Calculations on AlGa₃In₂N₆ [Cm] (biaxial ε_∥ = -0.75%, (100) plane) with DFT (PBEsol) yield a lattice constant a of 17.20 Å, a lattice constant b of 3.252 Å, a lattice constant c of 5.630 Å, a density of 6.137 g/cm³, a mean distance to the nearest neighbour of 1.946 Å and a shortest distance from In to its first shell of neighbours of 2.080 Å.